Simulation summary

Task: estimate the ωB97M-V//ωB97X-D3(BJ) result for gaseous Mn(iPr-amd)2 (name: bis(N,N'-diisopropylacetamidinato)manganese) (remark: the ion is at best metastable).
Answer: Mn 4s share of the extra electron's orbital in the relaxed anion 49 %, N 2p share of the extra electron's orbital in the relaxed anion 8 %, share of the extra electron's orbital in the relaxed anion that lies outside the free atoms' occupied shells 35 % and root-mean-square radius of the extra electron's orbital in the relaxed anion 2.5 Å